DFT results

MnFeCo3Ni3 (R-3m), -1.5% biaxial strain in the (0001) plane by MACE-MPA-0 (machine-learned potential) → ΔE vs. the undeformed cell 6.625 meV atom⁻¹, avg. in-plane stress (+ = tension) -6.518 GPa
ordered W₀.₅Mo₀.₅O₃, nanosheet, -1.5% biaxial strain in its plane by HSE06 → computed minimum direct energy gap 1.990 eV
tetragonal BaPbO3 (I4/mcm) by MACE-MPA-0 (machine-learned potential) → E − E(Imma) 1.50 meV atom⁻¹
LiMgAs (F-43m), +1.5% uniaxial strain along [001] by PBE+D2 → computed band gap Eg 1.3 eV